DFT results

Formula, Space group, Case, Method, Remark, Result
ScAl7N8, No. 8, "Ti interstitial defect, alloy with ordered site occupancies, growth conditions best suited to forming the defect, μ_Ti − μ_Ti(elemental) = -0.99 eV", r²SCAN with HSE06 band edges, a lower state may be missing; the host itself is unstable; the chemical potentials are unsure; not checked against measurements, formation energy with Fermi level at valence band top (charge +2) -0.64 eV; formation energy with Fermi level at valence band top (charge +1) 3.10 eV; formation energy with Fermi level at valence band top (charge 0) 7.80 eV; formation energy with Fermi level at valence band top (charge -1) 12.89 eV; formation energy with Fermi level at valence band top (charge -2) 18.13 eV; formation energy with Fermi level at valence band top (charge -3) 23.33 eV
β-silicon nitride, -, "Ta interstitial defect, under the most favourable growth conditions for the dopant, Δμ_Ta = -0.8 eV relative to the elemental phase", r²SCAN with HSE06 band edges, a lower state may be missing; an unsure finite-size correction; not checked against measurements, formation energy with Fermi level at valence band top (charge +4) 0.15 eV; formation energy with Fermi level at valence band top (charge +3) 0.17 eV
indium gallium zinc oxide, No. 160, "Na atom occupying a Ga lattice site, under the most favourable growth conditions for the dopant, Δμ_Na = -2.34 eV and Δμ_Ga = -3.76 eV relative to the elemental phases", r²SCAN with HSE06 band edges + a polaron self-interaction correction, not checked against measurements, formation energy with Fermi level at valence band top (charge -1) 4.49 eV; formation energy with Fermi level in mid gap 2.97 eV
tantalum(V) nitride, No. 63, "In atom occupying a Ta lattice site, 8f site, CN = 6 (N), mean bond length 2.09 Å, elemental-referenced Δμ_In = 0 eV and Δμ_Ta = -1.68 eV", r²SCAN with HSE06 band edges, not checked against measurements, formation energy with Fermi level at valence band top (charge -1) 6.00 eV; formation energy with Fermi level at valence band top (charge -2) 6.52 eV; formation energy with Fermi level in mid gap 4.25 eV
2H-molybdenum disulfide, -, "Hf atom occupying a Mo lattice site, under the most favourable growth conditions for the dopant, Δμ_Hf = -2.44 eV and Δμ_Mo = 0 eV relative to the elemental phases", r²SCAN+rVV10 with HSE06 band edges, not checked against measurements, formation energy with Fermi level at valence band top (charge 0) 1.69 eV; formation energy with Fermi level at valence band top (charge -1) 2.06 eV; formation energy with Fermi level at valence band top (charge -2) 2.85 eV; formation energy with Fermi level in mid gap 1.32 eV
zinc-blende boron arsenide, -, "Na atom occupying a B lattice site, under the most favourable growth conditions for the dopant, Δμ_Na = -1.34 eV and Δμ_B = -0.24 eV relative to the elemental phases", r²SCAN with HSE06 band edges, not checked against measurements, formation energy with Fermi level at valence band top (charge +1) 5.30 eV; formation energy with Fermi level at valence band top (charge -1) 6.80 eV; formation energy with Fermi level at valence band top (charge -2) 8.40 eV
ferroelectric lithium tantalate, -, "Sn atom occupying a Li lattice site, under the most favourable growth conditions for the dopant, Δμ_Sn = 0 eV and Δμ_Li = -2.39 eV relative to the elemental phases", r²SCAN with HSE06 band edges, not checked against measurements, formation energy with Fermi level at valence band top (charge +3) -9.45 eV; formation energy with Fermi level at valence band top (charge +2) -4.98 eV; formation energy with Fermi level at valence band top (charge +1) -1.33 eV; formation energy with Fermi level in mid gap -1.29 eV
4H-silicon carbide, No. 186, "Ta interstitial defect, under the most favourable growth conditions for the dopant, Δμ_Ta = -0.98 eV relative to the elemental phase", r²SCAN with HSE06 band edges, a lower state may be missing; an unsure finite-size correction; not checked against measurements, formation energy with Fermi level at valence band top (charge +5) 5.79 eV; formation energy with Fermi level at valence band top (charge +4) 5.83 eV; formation energy with Fermi level at valence band top (charge +3) 6.19 eV
β-gallium oxide, No. 12, "Ar interstitial defect, chemical potentials referenced to the elemental phases", HSE06, a lower state may be missing; not checked against measurements, formation energy with Fermi level at valence band top (charge 0) 6.89 eV
α-arsenic triselenide, -, "W interstitial defect, under the most favourable growth conditions for the dopant, Δμ_W = -1.38 eV relative to the elemental phase", r²SCAN+rVV10 with HSE06 band edges, a lower state may be missing; not checked against measurements, formation energy with Fermi level at valence band top (charge +3) 1.59 eV; formation energy with Fermi level at valence band top (charge +2) 1.76 eV; formation energy with Fermi level at valence band top (charge +1) 2.25 eV; formation energy with Fermi level at valence band top (charge 0) 3.15 eV; formation energy with Fermi level at valence band top (charge -1) 4.79 eV; formation energy with Fermi level at valence band top (charge -2) 6.16 eV
m-zirconia, -, "F interstitial defect, under the most favourable growth conditions for the dopant, Δμ_F = -2.81 eV relative to the elemental phase", r²SCAN with HSE06 band edges, a lower state may be missing; the guest may have taken a host atom's site; not checked against measurements, formation energy with Fermi level at valence band top (charge +3) -0.99 eV; formation energy with Fermi level at valence band top (charge +1) 0.41 eV
trigonal Te, P3121, "interstitial Mo, in the growth that favours it most, with chemical potentials relative to the elements of -0.92 eV for Mo", r²SCAN+rVV10 with HSE06 band edges, an unsure finite-size correction; a lower state may be missing; not checked against measurements, formation energy with Fermi level at valence band top (charge +3) 2.11 eV; formation energy with Fermi level at valence band top (charge +2) 2.17 eV; formation energy with Fermi level at valence band top (charge +1) 2.44 eV; formation energy with Fermi level at valence band top (charge 0) 2.80 eV; formation energy with Fermi level at valence band top (charge -1) 3.47 eV; formation energy with Fermi level at valence band top (charge -2) 4.05 eV
zinc selenide, -, "Ni interstitial defect, under the most favourable growth conditions for the dopant, Δμ_Ni = 0 eV relative to the elemental phase", r²SCAN with HSE06 band edges, a lower state may be missing; not checked against measurements, formation energy with Fermi level at valence band top (charge +2) 0.34 eV; formation energy with Fermi level at valence band top (charge +1) 0.72 eV; formation energy with Fermi level at valence band top (charge 0) 2.08 eV; formation energy with Fermi level in mid gap 1.94 eV
2H-tungsten diselenide, -, "Na atom occupying a W lattice site, under the most favourable growth conditions for the dopant, Δμ_Na = -2 eV and Δμ_W = -1.8 eV relative to the elemental phases", r²SCAN+rVV10 with HSE06 band edges, not checked against measurements, formation energy with Fermi level at valence band top (charge 0) 4.03 eV; formation energy with Fermi level at valence band top (charge -1) 4.54 eV; formation energy with Fermi level at valence band top (charge -2) 5.48 eV; formation energy with Fermi level at valence band top (charge -3) 7.08 eV; formation energy with Fermi level in mid gap 3.79 eV
cubic Y2O3, Ia-3, "Ru on Y's site, on the 8a site with 6 O neighbours at a mean 2.28 Å, in the growth that favours it most, with chemical potentials relative to the elements of 0 eV for Ru and -6.8 eV for Y", r²SCAN with HSE06 band edges, an unsure finite-size correction; not checked against measurements, formation energy with Fermi level at valence band top (charge +4) -3.85 eV; formation energy with Fermi level at valence band top (charge -4) 21.26 eV
rutile germanium dioxide, -, "W interstitial defect, under the most favourable growth conditions for the dopant, Δμ_W = -1.15 eV relative to the elemental phase", r²SCAN with HSE06 band edges, a lower state may be missing; an unsure finite-size correction; not checked against measurements, formation energy with Fermi level at valence band top (charge +3) -0.71 eV